Simulation summary

HSE06-D3(BJ)//r2SCAN+rVV10 gives the reaction C2H5* + H2O → C2H6O + H* at a full inhibitor layer of iodoethane (bound by EtI → C2H5* + I*; 1.7 per nm²) on amorphous HfO2 with 6.7 OH per nm² (1.19 nm² cell) (remark: r2SCAN+rVV10 missed its lab check on layers' densities and losses; one patch of a glass that a learned potential made; other bonds change too) a reaction energy to the fully separated products, referenced to the separated reactants of 0.26 eV and a ΔE_des (gaseous product) of 0.98 eV. optB88-vdW//r2SCAN+rVV10 gives the reaction Ta(NtBu)(NMe2)3 → C10H26N4Ta* + H* (by C-H scission; Ta(NtBu)(NMe2)3 = (tert-butylimido)tris(dimethylamido)tantalum) at a full inhibitor layer of aniline (bound by aniline → C6H6N* + ½ H2; 5.4 per nm²), less one molecule per cell, on clean Cu(111) surface (supercell area of 1.48 nm²) (remark: not checked against measurements; a product has no bond to the surface, and might desorb) an adsorbed-product state energy with respect to the isolated reactants of 0.03 eV.